First-principles data

a-SiO2 with 4.1 surface OH sites per nm², band of the bend of CH bonded to two C and Hf (the 5th highest in wavenumber of 5 such; 3 modes per cell) at the reacting site before the step O-H* + O-Hf(C5H5)(NMe2)2* → (O)2Hf(C5H5)(NMe2)* + HNMe2 (earlier: HfCp(NMe2)3 binds at O-H and loses NMe2 as HNMe2), 1.5 nm² cell
functional: r2SCAN+rVV10
remark: such values missed their lab check in r2SCAN+rVV10; one small patch, and a learned potential made the glass
ν̃_harm of the band's lowest-wavenumber component: 812 cm⁻¹
highest harmonic frequency in the band: 827 cm⁻¹